DFT results

1/3[1-100](0001) slip in hexagonal AlN (P6_3mc) (cut through the narrowly spaced double layer, i.e. the glide set) was studied in PBEsol on r²SCAN geometries (remark: not checked against measurements), where its γ_usf with in-plane atomic positions held fixed and relaxation along the plane normal equals 2358 mJ/m² and its generalized stacking fault energy (GSFE) at the end of the slip path, relaxed only normal to the fault plane equals 192 mJ/m². Within r²SCAN+rVV10, the reaction PH3(g) + H* → PH2* + H2(g) (exchange with a surface group; the two bonds swap partners) at a surface Si atom on Si(001)-2x1:H (2.36 nm² supercell) is found to have an interatomic distance of the newly created P-Si bond in the reaction product of 2.27 angstrom. A Zn atom (neighbours O at 1.89 and 1.99 Å; H at 1.57 Å; nearest metal Zn at 2.94 Å; 1.57 Å from the defect) at an O vacancy holding one H (charge +1; as H on metal; the missing O was bonded to 1 Ga and 2 Zn; nearest metals Zn at 1.8 Å, Zn at 2.6 Å, Ga at 3.5 Å, Zn at 3.6 Å and Zn at 3.6 Å) in amorphous InGaZnO4 was studied in r²SCAN ΔSCF (remark: not checked against measurements; a learned potential made the glass; includes a lasting rearrangement of the glass; without the cell's charged background, about 0.2 eV higher per unit of positive charge), where its XPS chemical shift ΔEb of the Zn 2p level relative to its mean in the defect-free film equals 1.09 eV. Within rev-vdW-DF2, the elementary step Al(C2H5)2* + RuF5* → Al(C2H5)2F* + RuF4* on Al-terminated RuAl(100) is found to have a length of the breaking Ru-F bond in the transition state of 2.75 angstrom, a dTS(Al-F), forming bond of 3.83 angstrom, a modulus of the imaginary harmonic frequency of the transition structure on a rigid slab of 193 cm-1, a Q_ads^TS (Bader, net) of -3.01 e and a zero-point vibrational energy correction to the forward reaction barrier of -0.04 eV. a free-standing rutile (P42/mnm) SnO2(100) slab with 6 cation layers (clean slab) was studied in r²SCAN+rVV10 (remark: not checked against measurements), where its ⟨dM–O⟩ for surface μ_2-O equals 2.00 angstrom, its mean Bader charge of 2-coordinate oxygen at the surface equals -1.16 e, its ⟨dM–O⟩ for surface μ_3-O equals 2.10 angstrom and its mean Bader charge of 3-coordinate oxygen at the surface equals -1.27 e. Within CCSD(T)//ωB97X-D3(BJ), the gas-phase dissociative ionization e⁻ + GeH2(iBu) → GeH2 + iBu⁺ (rearranged) + 2 e⁻ (remark: not checked against measurements) is found to have a thermochemical threshold Eth(0 K) of 8.67 eV. Within DFT-r2SCAN, a boron substitutional on carbon in 4H-SiC (P6_3mc) (4H polytype, -1 charge state, C site with 4 Si neighbors at 1.89 Å) is found to have a 4-atom average of the Si net atomic charge (Bader) at 1.9 Å from the defect center of 2.55 e and a 11-atom average of the C net atomic charge (Bader) at 3.1 Å from the defect center of -2.74 e. Within HSE06 on r²SCAN geometries, SnO2 (P42/mnm) with H on 3.12% of the O sites (1.7×10²¹ cm⁻³) (periodic array of neutral dopants, at the undoped r2SCAN lattice, no spin-orbit coupling) (remark: this method missed its lab check) is found to have an optical (conductivity) effective mass of electrons of 0.569 m₀ and an ωp (unscreened) of 2.04 eV. the K + Cu system (two neutral atoms in free space) (lowest state found, E(AB) − E(A) − E(B)) was studied in scalar-relativistic ωB97M-V (remark: not checked against measurements), where its interaction energy ΔE_int at 0.2 Å equals 10318.5 eV, its interaction energy ΔE_int at 0.25 Å equals 6360.2 eV, its interaction energy ΔE_int at 0.3 Å equals 4085.2 eV, its interaction energy ΔE_int at 0.35 Å equals 2750.2 eV, its interaction energy ΔE_int at 0.4 Å equals 1939.2 eV and its interaction energy ΔE_int at 0.45 Å equals 1418.4 eV. Within rev-vdW-DF2, PF3 adsorbed on Ru(0001) precovered with 5.7 CO per nm² (1.59 nm² cell) is found to have a closest P(ads)–Ru(surf) contact of 2.22 angstrom and a longest F-P bond length in the adsorbate of 1.58 angstrom. Within RPBE//rev-vdW-DF2, the reaction iPr-amd* + NH3* → HiPr-amd* + NH2* on Co(0001) (HiPr-amd: N,N'-diisopropylacetamidine, iPr-amd: N,N'-diisopropylacetamidinate) is found to have an activation energy Ea (reference: reactants adsorbed separately) of 1.38 eV. Within PBE0-D3(BJ), the gas-phase reaction HfMe4 → HfMe3 + Me (remark: not checked against measurements) is found to have a DH_298 (bond dissociation enthalpy) of 330.2 kJ/mol and a ΔS_rxn at 298 K and 1 bar of 155 J/(mol K). Within DFT-r2SCAN, wurtzite AlN with Sc on 12.5% of the cation sites (stress-free, one quasi-random Al42Sc6N48 cell) (remark: the same calculation in r2SCAN+rVV10 missed its lab check) is found to have a piezoelectric coupling coefficient kt^2 of 10.0 %. Within r²SCAN-D4//ωB97X-D3(BJ), the reactant complex of the gas-phase abstraction Ta((CH3)3CN)(N(CH3)2)3 + H → Ta(CH3C(CH2)(CH3)N)(N(CH3)2)3 + H2 (in the doublet electronic state) (remark: not checked against measurements) is found to have a H − H(separated reactants) at 298 K of -49.4 kJ/mol. gaseous SeF5 (name: selenium pentafluoride) was studied in binary-encounter-Bethe (BEB) theory on Hartree-Fock orbitals with an ωB97M-V threshold (remark: not checked against measurements), where its total ionization cross section at an incident electron energy of 200 eV equals 6.76 Å², its total ionization cross section at an incident electron energy of 500 eV equals 4.59 Å² and its total ionization cross section at an incident electron energy of 1000 eV equals 2.96 Å². An O atom (bonded to 1 In and 3 Zn at 1.98 to 2.22 Å) in amorphous indium zinc oxide with an atomic In:Zn ratio of 1:5 (sample 1, generated by quenching, no defect introduced) was studied in HSE06 on r²SCAN geometries (remark: such values missed their lab check; a learned potential made the glass), where its oxygen-17 quadrupolar coupling C_Q equals 2.08 MHz.